DFT results

1. Rh₆TiSiB₃ (P6̄m2, hexagonal): DFT (r2SCAN) enthalpy of formation -0.47 eV per atom
2. Be₂NaKF₆ (P1, triclinic): r2SCAN+rVV10 enthalpy of formation -3.34 eV per atom
3. Cs3Mn2GeCl9 (R3m): r2SCAN+rVV10 enthalpy of formation -1.87 eV per atom
4. CdClF (R3̄m, rhombohedral): rev-vdW-DF2 enthalpy of formation -1.76 eV per atom
5. InZn₂Si₂As₅ (C222₁, orthorhombic): r2SCAN+rVV10 enthalpy of formation -0.27 eV per atom
6. RbZnVO4 (P31c): DFT (r2SCAN) enthalpy of formation -2.31 eV per atom
7. chalcopyrite MgSiN2 (I-42d): r2SCAN+rVV10 enthalpy of formation -1.39 eV per atom
8. PdLi₂H₄ (Cmce, orthorhombic): r2SCAN+rVV10 enthalpy of formation -0.35 eV per atom